- CH2CO* on Mo(321): detailed balance with unit sticking on RPBE//rev-vdW-DF2 (remark: the same calculation in rev-vdW-DF2 missed its lab check on binding energies) log10 of the desorption rate constant in s⁻¹ (200 °C) -2.3, log10 of the desorption rate constant in s⁻¹ (300 °C) 1.2, log10 of the desorption rate constant in s⁻¹ (400 °C) 3.7